Computed values

compound	symmetry	case	method	electronic DOS in a window of about ±0.4 eV centered on the Fermi energy [states/eV per atom]
gamma titanium monoaluminide	-	barium substituting for titanium, 1/16 substitution	PBEsol+SOC	0.912
Au12In3Bi	Amm2	neutral vacant gold site (site 4 of 7), 32-site supercell	HSE06	0.250